Calculated properties

r2SCAN gives TiTaC2 (R-3m) a density of 9.86 g/cm^3, an energy relative to the most stable decomposition products of 10 meV atom⁻¹, a cohesive energy of 7.86 eV atom⁻¹ and a total density of states (TDOS) at E$_F$ of 0.28 per eV per atom.
the study of a defect (r2SCAN, against HSE06's band edges) gives the Mn interstitial (Mn$_{i}$) in LN-type zinc metastannate an interstitial formation energy at mid-gap (elemental reference) of -2.35 eV.